compound & case & functional & shortest bond from adsorbate Rh to surface Rh [Å] & shortest bond from adsorbate C to surface Rh [Å] & longest Rh-C bond length within the adsorbate [Å] & longest C-C bond length within the adsorbate [Å] \\
\hline
Rh(CH2CHCHCH2)Cp adsorbed on Rh(111) precovered with 1.9 (Cp) per nm² & 1.57 nm² cell & rev-vdW-DF2 & 2.52 & 2.11 & 2.24 & 1.50 \\